MACE-MPA-0 (machine-learned potential) predicts that monoclinic Ti<sub>5</sub>O<sub>2</sub> [#15] has a formation energy of -1.62 eV/atom.